{"formula": "Ir", "sg": "Fm-3m", "case": "Mn-Mn pair (Mn on Ir's site), 108-site supercell, 2.73 Å apart, on lattice sites 2.72 Å apart, sharing 4 host neighbours, antiparallel moments", "xc": "r²SCAN", "magnetic moment of Mn [μB]": 3.55}
{"formula": "IrSi", "sg": "No. 62", "case": "Mn interstitial (Mnᵢ)", "xc": "PBEsol on r2SCAN geometries", "magnetic moment of Mn [μB]": 1.39}